Simulation summary

[r2SCAN+SOC] Zr4N5 [C2/m, #12], Va_{N}^{0} defect (6-fold site), 27-atom supercell: density of states within about 0.4 eV of the Fermi level = 0.270 states/eV per atom
[GGA-PBEsol] Mn2IrRhCo2Al2 [P-4m2], neutral Mn-on-Rh antisite, 32-atom cell (remark: doubtful): density of states within about 0.4 eV of the Fermi level = 0.563 states/eV per atom, spin polarisation near the Fermi level = 75.07 %, net spin moment of the cell = 30.05 μB, largest spin moment on one atom = 2.988 μB
[optPBE-vdW] Hf3MnN [Cmcm], neutral Mn vacancy, 30-atom cell: density of states within about 0.4 eV of the Fermi level = 0.833 states/eV per atom
[N12] HfTaGe [I4/mmm], Zr substituting for Hf, 25% Zr: density of states within about 0.4 eV of the Fermi level = 0.492 states/eV per atom
[r2SCAN+rVV10] Zr2ZnSi [Amm2, #38]: density of states within about 0.4 eV of the Fermi level = 0.588 states/eV per atom
[GGA-PBEsol] Ti4Co3 [R-3, #148], Va_{Ti}^{0} defect (next to 8 Ti), 28-atom supercell: density of states within about 0.4 eV of the Fermi level = 1.153 states/eV per atom, spin polarisation near the Fermi level = 11.54 %, net spin moment of the cell = 5.4 μB, largest spin moment on one atom = 0.548 μB
[GGA-PBEsol] Ag3ZnIn3 [P63/mmc, #194], Ga_{Zn} defect, 1 of 4 replaced: density of states within about 0.4 eV of the Fermi level = 0.332 states/eV per atom
[WC] V5Al [Cmmm]: density of states within about 0.4 eV of the Fermi level = 1.111 states/eV per atom
[r²SCAN] RbCu4Se3 [P4/mmm], Au substituting for Cu, 1 in 16: density of states within about 0.4 eV of the Fermi level = 0.485 states/eV per atom
[r2SCAN+SOC] Sc3P2Bi [P63/mmc], neutral Sc-on-Bi antisite, 36-atom cell: density of states within about 0.4 eV of the Fermi level = 0.442 states/eV per atom
[r2SCAN+SOC] Pd3NiSb8 [R-3, #148]: density of states within about 0.4 eV of the Fermi level = 0.329 states/eV per atom
[SOGGA] Y2Cu3Zn4Al [P-4m2], neutral Al-on-Y antisite, 40-atom cell: density of states within about 0.4 eV of the Fermi level = 0.503 states/eV per atom
[r2SCAN+D3(BJ)-ATM] Ca2Cu3Ge [P63/mmc, #194], Si_{Ge} defect, 1 of 6 replaced: density of states within about 0.4 eV of the Fermi level = 0.390 states/eV per atom
[r²SCAN] Sr3ZrAl2O9 [P-3m1]: density of states within about 0.4 eV of the Fermi level = 0.545 states/eV per atom
[LDA (VWN)] Sc6N5 [C2/m]: density of states within about 0.4 eV of the Fermi level = 0.261 states/eV per atom
[WC] HfVGa [Imma, #74], W_{V} defect, 1 of 12 replaced: density of states within about 0.4 eV of the Fermi level = 0.917 states/eV per atom
[rev-vdW-DF2] ScTaS4 [P2/m, #10], P_{S} defect (next to 2 Sc and 1 Ta), 1 of 16 replaced: density of states within about 0.4 eV of the Fermi level = 0.250 states/eV per atom
[BEEF-vdW] CrRhPt14 [P4/mmm, #123]: density of states within about 0.4 eV of the Fermi level = 1.372 states/eV per atom, spin polarisation near the Fermi level = 14.79 %, largest spin moment on one atom = 2.564 μB
[GGA-PBEsol] Mn2V3O8 [C2/m, #12]: density of states within about 0.4 eV of the Fermi level = 0.534 states/eV per atom, spin polarisation near the Fermi level = 39.58 %, largest spin moment on one atom = 3.853 μB
[WC] Zr3V3C [Fd-3m, #227]: density of states within about 0.4 eV of the Fermi level = 1.274 states/eV per atom
[GGA-PBEsol] Nb5Te4 [I4/m]: density of states within about 0.4 eV of the Fermi level = 0.609 states/eV per atom
[HSE] MgPtAu6 [C2/m, #12], Au_{Pt}^{0} defect, 32-atom supercell: density of states within about 0.4 eV of the Fermi level = 0.256 states/eV per atom
[DFT-LDA] CaMg8Y3 [P3m1, #156], C_{i}^{0} defect, 36-atom supercell: density of states within about 0.4 eV of the Fermi level = 0.909 states/eV per atom
[r²SCAN] D03 Cu3Al, vanadium-for-copper substitution (next to 4 Al and 4 Cu), 1 of 24 replaced: density of states within about 0.4 eV of the Fermi level = 0.284 states/eV per atom, spin polarisation near the Fermi level = -8.84 %, net spin moment of the cell = 2.995 μB, largest spin moment on one atom = 2.285 μB